Simulation summary

Calculations on NMe3 adsorbed on bare Rh(111) (adsorbed as the whole molecule, 1.01 per square nanometre) with vdW-DF2 yield a shortest bond length between an N atom of the adsorbate and an Rh atom of the surface of 2.36 Å.